| Crystal | Symmetry | Theory | Mean electron effective mass [electron masses] |
|---|---|---|---|
| pyrite-type MgSe<sub>2</sub> | Pa-3 | r2SCAN | 0.78 |
| Fe4 Gd1 O12 Y3 | Pm | r2SCAN+U | 4.30 |
| Sr8V6O19 | C2 | r2SCAN+U | 7.80 |
| Fe2 Mg1 O6 Sb1 | P1 | r2SCAN+U | 9.10 |
| La1 O8 Sb2 Y1 | I-4 | r2SCAN | 0.47 |
| Ti2Fe3As2 | R3m | r2SCAN | 8.20 |
| F1 Fe2 Li2 O9 P2 | P1 | r2SCAN+U | 21.00 |
| I3 Lu1 | R-3 | r2SCAN+rVV10 | 1.30 |
| α-Ni<sub>2</sub>P<sub>2</sub>O<sub>7</sub> | - | r2SCAN+U | 48.00 |
| Br6 H2 W1 | C2/c | r2SCAN+U+rVV10 | 18.00 |
| Cl5 Na1 Pu1 | C2/c | r2SCAN+rVV10 | 26.00 |
| Ag1 F8 Ir1 Na2 | P2/m | r2SCAN | 17.00 |